We ran revTPSS on Pt replacing Ge in A15 GeNb3 (space group Pm-3n) (1 in every 8 substituted) and found that its near-Fermi-level density of states (DOS, window half-width ≈ 0.4 eV) is 1.002 states/eV per atom.

We ran r²SCAN on a (110)-oriented CoRuScZr surface (space group P4mm) (4.5 Å thick film) (remark: doubtful: it includes the strain energy of another functional's geometry) and found that its E_surf is 2.0 J m-2.

When the (110) surface of La5NS4 (space group I4/mmm) (8.6 Å film) is calculated with HSE (remark: doubtful: it includes the strain energy of another functional's geometry), the E_surf is 0.5 J m-2.

When Hf2MnO3 (space group P-62c) is calculated with SOGGA11, the volume is 12 A^3/atom.

We ran TM on a neutral vacancy on the S sublattice (next to 3 W) in NbS4Se4W3 (space group P-6m2) (36-site supercell) and found that its near-Fermi-level density of states (DOS, window half-width ≈ 0.4 eV) is 0.276 states/eV per atom.

When a (100)-oriented Al3Cu7 surface (space group C2/m) (12.8 Å thick film) is calculated with GGA-PBEsol, the calculated energy band gap is 0.0 eV.

We ran GGA-PBEsol on a (0001)-oriented Ag2S2Sr surface (space group P-3m1) (6.9 Å thick film) and found that its calculated energy band gap is 0.9 eV.

When AlGa3SeTe5 (space group Cm) is calculated with HSE, the a-axis lattice constant is 13.82 Å, the cell length b is 4.170 Å, the unit cell dimension c is 12.17 Å, the crystallographic density Dx is 5.024 g/cm3, the ⟨dNN⟩ is 2.536 Å and the lattice angle β of the conventional cell is 116.0 deg.

When the (110) surface of K2NiF6 (space group Fm-3m) (11.4 Å film) is calculated with r²SCAN, the E_surf is 0.2 J m-2.

When Cu substituting for Co in YCo2AlC (space group Cmcm) (1 in 12) is calculated with optB88-vdW (remark: doubtful: it includes the strain energy of another functional's geometry), the substitution energy is 0.7 eV.

When a neutral Sr-on-Y antisite in SrYCuS3 (space group Cmcm) (36-atom cell, from the pure elements) is calculated with HSE (remark: doubtful: it includes the strain energy of another functional's geometry), the defect formation energy is 2.8 eV.

When neutral antisite Al on the Ga sublattice in Al2As7Ga2In3 (space group I-4m2) (relative to the pure elements, supercell of 28 atoms) is calculated with GGA-PBEsol, the defect formation energy is -0.3 eV.

When a (11-20)-oriented Cl6MnSnTl2 surface (space group R-3) (7.4 Å thick film) is calculated with HSE12 (remark: not the ground state), the magnetization M is 0.5 Bohr magnetons per atom.

When a (10-10)-oriented In3NiPd surface (space group P-3m1) (3.8 Å thick film) is calculated with GGA-PBEsol (remark: doubtful), the near-Fermi-level density of states (DOS, window half-width ≈ 0.2 eV) is 0.793 states/eV per atom.

When H2I3 (space group Fdd2) is calculated with r²SCAN+D3(BJ) (remark: doubtful), the near-Fermi-level density of states (DOS, window half-width ≈ 0.4 eV) is 0.422 states/eV per atom.

We ran r²SCAN-L on a neutral As-on-Rh antisite in ZrRhAs (space group F-43m) (24-atom cell, from the pure elements) and found that its defect formation energy is 4.1 eV.

When a neutral S vacancy (site 3 of 3) in SbS (space group P-3m1) (36-atom cell) is calculated with HSE, the calculated electronic gap between occupied and empty levels is 0.188 eV.

When a (101)-oriented Ag4Au surface (space group I4/mmm) (8.5 Å thick film) is calculated with r²SCAN, the ⟨dNN⟩ is 2.819 Å, the vertical distance between the film's topmost and bottommost nuclei is 7.744 Å and the shortest interatomic distance is 2.786 Å.

We ran r²SCAN on AlY6Zn5 (space group Cmmm) and found that its formation enthalpy is -0.4 eV per atom.

When Sb replacing Sc in ScTe (space group P6_3/mmc) (1 in every 16 substituted) is calculated with GGA-PBEsol, the near-Fermi-level density of states (DOS, window half-width ≈ 0.4 eV) is 0.651 states/eV per atom.

We ran HSE on a (010)-oriented Al2In3N3P2 surface (space group Cm) (5.4 Å thick film) and found that its ionization potential (IP) is 5.5 eV.

We ran r²SCAN+SOC on a (010)-oriented N3WY surface (space group C2/m) (7.1 Å thick film) and found that its calculated lowest direct band-gap energy E_dir is 1.253 eV.

When Cd2MgSSe2 (space group Cmc2_1) is calculated with PBEsol+D3 (remark: doubtful: it includes the strain energy of another functional's geometry), the formation enthalpy is -0.8 eV per atom.

We ran optB86b-vdW on MoS3SeV (space group Pmm2) and found that its near-Fermi-level density of states (DOS, window half-width ≈ 0.4 eV) is 0.555 states/eV per atom.